formula, symmetry, functional, cell volume per atom [A^3/atom]
orthorhombic V5Co, "Cmmm, No. 65", GGA-PBEsol, 12.3
rhombohedral CsIBr2, "R-3m, No. 166", r²SCAN, 40.8
Hg2Zn3S2Te3, R3m, r²SCAN, 27.4
WNiGa, P-62m, r²SCAN, 13.3
monoclinic ZrScAg2Ga2, "C2/m, No. 12", HSE06, 18.6
rhombohedral SrPbS2, "R-3m, No. 166", LDA, 25.8
monoclinic AgInGeTe2S2, "C2, No. 5", PBEsol+D3, 27.1
monoclinic Ba2Co3IrCu2, "Pm, No. 6", SevenNet-l3i5 (machine-learned potential), 20.5